Crystal	Space group	System	Theory	Remark	Result
reaction Ir(CH2CHCHCH2)Cp(g) + 2/11 (CH3)3CNH2(g) → Ir(s) + CpH(g) + 25/22 CH2CHCHCH2(g) + 2/11 HCN(g)	-	-	rev-vdW-DF2	this method missed its lab check, putting depositions too far uphill	electronic contribution to the reaction energy 0.13 eV; ΔG at 200 °C with each gas at 1 bar -0.97 eV; ΔG at 300 °C with each gas at 1 bar -1.18 eV; ΔG at 400 °C with each gas at 1 bar -1.39 eV
cubic BN (F-43m) with Ge at 3.12% of the N positions and a dopant density of 2.7 × 10²¹ /cm³	-	periodic array of neutral dopants, at the undoped r2SCAN lattice, site symmetry 3m, no spin-orbit coupling	HSE06 on r2SCAN geometries	not checked against measurements; another form is close in energy, and other methods may prefer it	Ge contribution to the conduction band minimum 4.1 %; CB edge exchange splitting (minority spin minus majority spin) 0.031 eV
zircon (ZrSiO4)	-	nearest-neighbor Va_O–N_O pair, charge +2, spin 1/2, about Cs symmetry, nucleus: Si with 3 O at 1.63 Å and 1 N at 1.77 Å, 1.77 Å from the atom with the most spin	DD-PBE0 on HSE06 geometries	the isotropic part lacks core polarization	isotropic ²⁹Si hyperfine parameter A_iso 31.6 MHz; silicon-29 dipolar hyperfine coupling constant (A∥ − A_iso)/2 0.95 MHz
AlN:Y (P63mc, [Y] = 1.3×10²¹ cm⁻³, 2.78% of Al sites)	-	periodic array of neutral dopants, at the undoped r2SCAN lattice	r²SCAN	not checked against measurements	average linear lattice strain if the cell were allowed to relax 0.584 %; strain along the c axis if the cell were allowed to relax 0.451 %; lattice strain perpendicular to the c axis upon cell relaxation 0.650 %; solute lattice expansion coefficient (linear strain per solute number density) 4.37 Å³; calculated ΔEg from dopant-induced strain only -0.171 eV
monoclinic HfO2	P21/c	Sr on Hf's site next to interstitial Li, net spin 0 μB at charge +1 and 1 μB at charge 0	HISS	one charge is never the lowest (negative U); from an extrapolated curve; such values missed their lab check	relaxation energy in charge state +1, from the equilibrium geometry of charge state 0 3.38 eV
substitutionally Si-doped Σ5 (310)[001] symmetric tilt GB in fcc Cu	-	one Si atom per 0.20 nm² of boundary, pulled along its normal at 0 K with the lateral lattice held, 40-site bicrystal 3.6 Å across at its narrowest with boundaries 12 Å apart	r²SCAN	not checked against measurements; usually a few % past an instability	maximum normal stress in a first-principles tensile test 15.0 GPa
bare θ-TaN(0001), Ta termination	-	ordered monolayer of the thiol C12H26S (R-SH → RS* + ½ H2, R = dodecyl), 3.84 molecules per nm², 2 per cell	r2SCAN+rVV10 on rev-vdW-DF2 geometries	not checked against measurements	bare-substrate work function 5.24 eV
H/Si(110) (H-capped everywhere but the reacting site)	-	band of the rock of SiH3 bonded to Si (mixed with the motion of the slab's own bonds; 2 modes per cell) at the reacting site after the step SiH3CH3(g) → SiH3* + CH3* (at two bonded surface atoms (bare Si and bare Si)), 1.3 nm² cell	GGA-PBEsol	not checked against measurements; the product may have lower forms; rough, from few k-points	in-plane infrared intensity Ix + Iy per cell 7.4 km/mol
substitutional fluorine impurity (F_O) in an amorphous oxide of In and Zn in the atomic ratio 2:1	-	mean over sites	r2SCAN + transition-state theory	a learned potential made the glass; not checked against measurements; a lower hop is often missed; one hop doesn't show how mobile it is	log10 of the F hopping rate in s⁻¹ over the lowest barrier, charge state +1, at 100 °C -3.6; log10 of the F hopping rate in s⁻¹ over the lowest barrier, charge state +1, at 250 °C 1.3; log10 of the F hopping rate in s⁻¹ over the lowest barrier, charge state +1, at 400 °C 4.0
wurtzite ZnO with Ce on 4.17% of the cation sites and compensating vacancies on 4.17% of the cation sites	-	stress-free, one quasi-random Zn44Ce2O48 cell, lowest unconstrained path found for polarization reversal in 48 formula units	HSE06 on r2SCAN+rVV10 geometries	not checked against measurements	transition-state energy for polarization switching, relative to the initial polar state 48.4 meV per formula unit
low-density non-crystalline InGaZnO4 (mass density 4.75 g/cm³)	-	O atom (of a hydroxyl; neighbours Zn at 2.01 Å (which has 4 O), Ga at 2.15 Å (5 O), In at 2.30 Å (5 O); H at 0.993 Å; 0.99 Å from the defect) at interstitial H (charge +1; as a hydroxyl; nearest metals Zn at 2.5 Å, Ga at 2.6 Å, Zn at 2.6 Å, In at 2.6 Å and In at 2.8 Å), 1 eV broadening, energy scale calibrated to ZnO's measured peak	LAK with a full core hole on r2SCAN geometries	not checked against measurements; a learned potential made the glass	O K-edge absorption cross section at the 1st of 2 peaks 1.12 Mb; O K-edge XANES peak height (absolute cross section, 2nd of 2 peaks) 1.42 Mb
hexagonal Ti3SiC2 (titanium silicon carbide)	P63/mmc, #194	Mn_Si	optB86b-vdW on r2SCAN geometries	not checked against measurements	defect formation energy of dissolved Mn, chemical potentials fixed by bulk Mn and bulk Si 1.73 eV
first transition state in the aqueous cleavage of the Ga-N bond of [Ga(OH)3-NH2]⁻ (a cluster model of GaN in an alkali) by F⁻	-	3 further explicit waters, etchant at 1 mol/L, a path on which the metal first binds the new group; at this point: Ga-F forms	B3LYP-D4/C-PCM	continuum solvation is poor at so high a charge	length of the partially formed Ga-F bond 2.344 Å
clean Re(0001) single-crystal surface	-	ordered monolayer of the thiol C10H5F17S (R-SH → RS* + ½ H2, R = 1H,1H,2H,2H-perfluorodecyl), 2.54 molecules per nm², 1 per cell	optB88-vdW on rev-vdW-DF2 geometries	not checked against measurements	energy change per molecule on reaction of the gas with the uncoated surface (negative if energy is released) -2.94 eV
Al(111) surface alloy with 25 at.% Mg in the outermost layer	-	-	RPBE	the added element's arrangement is assumed	E_vac − EF 3.63 eV
cubic ZrN (zirconium nitride)	Fm-3m, #225	Sc diffusion by exchange with a vacancy, on Zr's site, paired with a vacancy of Zr	optB86b-vdW on r2SCAN geometries	not checked against measurements	solute–vacancy binding energy (positive = attractive) 0.01 eV
HfZrO4	Pc	Al on Hf's site next to N on O's site, polar orthorhombic phase, Hf and Zr in alternate (001) planes, charge -1, spin 1/2, on the O site with 2 Hf and 1 Zr at a mean 2.11 Å, about C1 symmetry	DD-PBE0 on HSE06 geometries	this charge is never the stable one	total net spin on aluminum atoms 0.00 electrons; total net spin on hafnium atoms 0.00 electrons; total net spin on nitrogen atoms 0.86 electrons; total net spin on oxygen atoms 0.15 electrons; total net spin on zirconium atoms -0.01 electrons
perovskite SrHfO3 with 2 Na for Sr and 1 O vacancy in 8 formula units	-	lowest arrangement found, stress-free, space group Pm, pseudocubic axes a ≤ b ≤ c, single domain at 0 K and fixed strain	r2SCAN+rVV10 with PBEsol's Born charges and ε∞	this method missed its lab check; its force constants are noisier than usual	minimum principal static relative permittivity 22.6; middle eigenvalue of ε_static 25.8; highest principal value of the static permittivity tensor 26.8
cubic Ga7AlAs8	F-43m, #216	W_Ga, an ordered alloy, on the 4a site with 4 As neighbours at a mean 2.46 Å	HSE	-	highest thermodynamically stable charge state 1 e
surface reaction SiF(ads) → F(ads) + Si(ads) on Rh(100)	-	-	harmonic transition-state theory on r2SCAN+rVV10//rev-vdW-DF2	the same calculation in rev-vdW-DF2 missed its lab check on barriers	log10 kf(200 °C) in s⁻¹ -10.7; log10 kf(300 °C) in s⁻¹ -6.5; log10 kf(400 °C) in s⁻¹ -3.6; 300 °C reverse rate constant per site at unit coverages, log10(k/s⁻¹) 5.6
gaseous AsClBr2	-	name: dibromochloroarsine	G0W0@ωB97X-D3(BJ)//ωB97X-D3(BJ)	-	binding energy of occupied level 7 counted down from the HOMO, degenerate levels counted once 14.0 eV; binding energy of occupied level 8 counted down from the HOMO, degenerate levels counted once 14.3 eV; binding energy of occupied level 9 counted down from the HOMO, degenerate levels counted once 19.5 eV
amorphous Ga-Zn-O with Ga:Zn = 1:5	-	O atom (bonded to 1 Ga and 3 Zn at 1.95 to 2.03 Å), defect-free, quenched sample 3	r2SCAN with semicore states	such values missed their lab check; a learned potential made the glass	¹⁷O quadrupole coupling C_Q (eQV_zz/h) 2.02 MHz
amorphous Ga-Zn-O with Ga:Zn = 1:2	-	O atom (bonded to 2 Ga and 1 Zn at 1.82 to 1.90 Å), defect-free, quenched sample 3	LAK on r2SCAN geometries	such values missed their lab check; a learned potential made the glass	¹⁷O quadrupole coupling C_Q (eQV_zz/h) 4.19 MHz
AlH2(acac) adsorbed on Al/Cu-terminated η2-CuAl(001) (axes b < c < a)	-	acac: acetylacetonate	rev-vdW-DF2	this method missed its lab check on binding energies	Gibbs adsorption energy within the harmonic approximation at 200 °C and 10 Pa -1.16 eV; Gibbs adsorption energy within the harmonic approximation at 300 °C and 10 Pa -0.83 eV; Gibbs adsorption energy within the harmonic approximation at 400 °C and 10 Pa -0.51 eV
cubic dysprosium oxide	-	Cr_i, in the growth that favours it most, with chemical potentials relative to the elements of 0 eV for Cr	r2SCAN with HSE06 band edges	a lower state may be missing; the guest's 4f shell is frozen; not checked against measurements	defect formation energy at the valence band maximum (q = +2) -3.74 eV; defect formation energy at the valence band maximum (q = +1) 0.26 eV; defect formation energy at the valence band maximum (q = 0) 4.96 eV
amorphous In-Ga-Zn oxide (In:Ga:Zn = 2:3:1)	-	O atom (neighbours Ga at 1.89 Å (which has 5 O), Zn at 2.12 Å (5 O), In at 2.24 Å (6 O), In at 2.33 Å (6 O)), defect-free, quenched sample 3, 1 eV broadening, energy scale calibrated to ZnO's measured peak	r2SCAN with a full core hole	such values missed their lab check; a learned potential made the glass	onset energy of the oxygen K-edge NEXAFS spectrum at the 0.25 Mb level 531.85 eV; center of mass of the O K-edge XAS spectrum between 528 and 548 eV 538.31 eV; E_peak (O K-edge XAS, peak 1 of 2) 533.2 eV; O K-edge XAS peak position (peak 2 of 2) 538.4 eV
As_Se in a penta-PdSe2 single layer without substrate	-	-	rev-vdW-DF2	-	lowest-energy charge state for a mid-gap Fermi level 0.00 e
amorphous Ga-Zn-O with Ga:Zn = 1:1	-	Ga atom (bonded to 5 O; 3.49 Å from the defect) at an O vacancy holding two H (charge +2; as one H on metal and a hydroxyl; the missing O was bonded to 2 Ga and 1 Zn; nearest metals Ga at 1.5 Å, Zn at 2.4 Å, Ga at 2.5 Å, Zn at 3.1 Å and Zn at 3.3 Å)	LAK on r2SCAN geometries	such values missed their lab check; a learned potential made the glass	C_Q (e²qQ/h) of ⁷¹Ga 8.1 MHz
amorphous multicomponent oxide with In, Ga and Zn cations in a mole ratio of 1:1:2	-	Zn atom (bonded to 4 O; 3.29 Å from the defect) at interstitial H (charge -1; as a hydroxyl; nearest metals Zn at 2.5 Å, Zn at 2.5 Å, Zn at 2.7 Å, Ga at 2.8 Å and In at 3.1 Å)	r²SCAN	such values missed their lab check; a learned potential made the glass; it may ionize in a larger cell; metals trap two of the electrons, and in HSE06 such forms are almost never as stable as charge +1; includes a lasting rearrangement of the glass; the sign means little, as η is near 1	⁶⁷Zn quadrupolar coupling constant C_Q -13.9 MHz; quadrupolar asymmetry parameter ηQ 0.96
CuAu-I GaAlAs2	-	Rh_Al, an ordered alloy	DD-RSH-CAM	-	no-phonon line energy for electron trapping by the defect in charge state 0 1.23 eV; Franck–Condon shift for electron capture at charge 0 0.17 eV; mean phonon energy ħω for electron capture at q = 0 30 meV; HR factor S, lower limit (e⁻ capture, charge state 0) 5.8; configuration-coordinate crossing-point barrier for electron capture by the 0 charge state 1.61 eV; emission peak energy for radiative electron capture in charge state 0 1.06 eV
4H-SiC (P63mc) with Mg on 6.25% of the C sites (3.0×10²¹ cm⁻³)	-	periodic array of neutral dopants, site beside 4 Si (quasi-cubic), at the undoped r2SCAN lattice, site symmetry 1, no spin-orbit coupling	r²SCAN	not checked against measurements; the structure may be peculiar to so small a cell; another form is close in energy, and other methods may prefer it; the conduction band edge is ill-defined	shift on doping of the fourth-lowest level into which the conduction band edge splits 0.243 eV; spectral weight fraction of the fourth-lowest component of the split conduction band edge 14 %; shift on doping of the fifth-lowest level into which the conduction band edge splits 0.313 eV; spectral weight of the fifth-lowest level into which the conduction band edge splits 13 %; shift on doping of the sixth-lowest level into which the conduction band edge splits 0.534 eV; spectral weight of the sixth-lowest level into which the conduction band edge splits 9.0 %
amorphous multicomponent oxide with In, Ga and Zn cations in a mole ratio of 3:2:1	-	Ga atom (bonded to 5 O; 3.58 Å from the defect) at interstitial H (charge -1; as H on metal; nearest metals In at 1.8 Å, Ga at 2.0 Å, Zn at 2.0 Å, Ga at 2.8 Å and Ga at 3.1 Å)	r²SCAN	such values missed their lab check; a learned potential made the glass; usually not the lowest form at this charge	C_Q (e²qQ/h) of ⁷¹Ga 21.9 MHz; quadrupolar asymmetry parameter ηQ 0.38